First-principles data

AgAlTeSe in #24, Se monovacancy (V(Se))
functional: r2SCAN+rVV10 with HSE06 band edges
zero phonon line (hole capture at charge -1): 1.66 eV
relaxation energy (hole capture at charge -1): 0.19 eV
mean phonon energy (hole capture at charge -1): 23 meV
lower bound on the Huang Rhys factor (hole capture at charge -1): 8.5
classical barrier to nonradiative capture (hole capture at charge -1): 2.82 eV
emission peak if radiative (hole capture at charge -1): 1.47 eV

hexagonal lanthanum oxide in #164, N-Al pair (N(O)–Al(La))
functional: hybrid DFT (HSE06)
metastable transition level above valence band (+1/0): 2.41 eV
metastable transition level below conduction band (+1/0): 2.89 eV
metastable transition level above valence band (0/-1): 2.17 eV
metastable transition level below conduction band (0/-1): 3.13 eV

La3C3Cl2 in #14, (102) surface plane, La-terminated, with LaC2Cl beneath
functional: DFT (r2SCAN)
surface energy: 0.64 J/m²

β-PtO2 in Pnnm, Pt vacancy, in equilibrium with the phases into which the crystal would decompose
functional: r2SCAN with HSE06 band edges
remark: further charges may be stable
formation energy with Fermi level at valence band top (charge -1): 5.53 eV
formation energy with Fermi level at valence band top (charge -2): 7.02 eV
formation energy with Fermi level at valence band top (charge -3): 8.74 eV
formation energy with Fermi level at valence band top (charge -4): 10.87 eV

mawsonite Cu6Fe2SnS8, (100) surface plane, CuSnS2-terminated, with Cu2S2 beneath, from the bulk band edges
functional: DFT (r2SCAN)
ionization energy: 5.40 eV

antiperovskite Sr3SnO, migration of the O interstitial, path: the easiest
functional: r2SCAN+rVV10 on a learned potential's paths
migration barrier: 0.32 eV

CuAl2-type Ta2Ni in #140, (101) surface plane, Ta-terminated, with Ni beneath
functional: DFT (r2SCAN)
surface energy: 3.00 J/m²

BiHfSbO6 in #163, (10-10) surface plane, terminated by Sb (out of HfSb), with half a plane of O, half a plane of O, Hf (out of HfSb) and Bi2O4 beneath, from the bulk band edges
functional: hybrid DFT (HSE06)
electron affinity: 2.83 eV